Ta2RuPd6 in C2/m, No. 12 by r²SCAN → reflectivity at 450 nm 57 %, reflectivity at 550 nm 57 %, reflectivity at 633 nm 57 %, reflectivity at 650 nm 58 %
Sr2H2IBr in P4mm, No. 99 by r2SCAN+rVV10 shifted to the HSE06 gap → RI (long-wavelength limit) 1.96, clamped-ion dielectric permittivity ε(∞) 3.86, refractive index at 589 nm 2.02, long-wavelength Δn 0.004, birefringence value (Δn) at λ = 589 nm 0.010, Vd 26